Computed values

Formula, Space group, Case, Theory, Remark, Result
L12 ScPt3, "Pm-3m, No. 221", "(111)-oriented surface, ScPt3-terminated, with ScPt3 beneath", DFT-r2SCAN, -, isotropic part of the surface stress tensor (positive for tension) 2.5 N/m
Ba2OSe, "Pmn2_1, No. 31", H(i) defect, DD-RSH-CAM, -, (+/-) thermodynamic transition level above the valence band edge 2.80 eV; (+/-) thermodynamic transition level below the conduction band edge 0.84 eV
BaMgTe2O7, "Ama2, No. 40", "S(O) defect, Wyckoff 8c, x = 0.01, y = 0.14, z = 0.69, in the chemical potential limit that most favors the defect", r2SCAN with HSE06 band edges, further charges may be stable, formation energy ΔEf with the Fermi level at the center of the bandgap 5.74 eV
Si2Se3S, "Cm, No. 8", small electron polaron, r2SCAN+rVV10, no self-trapped carrier was found, trapping energy E_trap 0.00 eV
Cd5TeS4, "I-4m2, No. 119", "V(S) defect, Wyckoff 4f, x = 0, y = 0.5, z = 0.64", DD-RSH-CAM, -, (2+/0) thermodynamic transition level above the valence band edge 0.99 eV; (2+/0) thermodynamic transition level below the conduction band edge 0.78 eV
PF5, "I4/m, No. 87", "(100)-oriented surface, terminated by half a plane of F, with F beneath", r2SCAN+rVV10, -, "F surface-atom displacement along the outward normal, referenced to the slab center 0.03 Å"
Y3AlO6, "Cmc2_1, No. 36", "(010)-oriented surface, terminated by 2 O, with O beneath", DFT-r2SCAN, -, "O surface-atom displacement along the outward normal, referenced to the slab center -0.39 Å"
BaGe4O9, "P321, No. 150", "(10-10)-oriented surface, O-terminated, with GeO beneath, from the bulk band edges", DFT-r2SCAN, -, E_vac − E_VBM 8.42 eV